DFT results

Calculations on VOCl2 in No. 12 with HSE yield a highest spin magnetic moment among all atomic sites of 1.071 μB.

With GGA-PBEsol, we obtain for CoGaB2O6 in R-3 (spins alternating (10-10) planes) a highest spin magnetic moment among all atomic sites of 0.000 μB and a ΔE vs. the FM-initialized calculation of -822.2 meV per Co atom.

Calculations on Mg2VO3 in Immm (+2% uniaxial strain along [010], other dimensions held) with HSE yield a highest spin magnetic moment among all atomic sites of 2.590 μB, an E_strain of 3.669 meV atom⁻¹ and a uniaxial normal stress (compression negative) of 6.253 GPa.

Calculations on Ba2TbSbO6 in No. 225 with r²SCAN yield a highest spin magnetic moment among all atomic sites of 5.803 μB.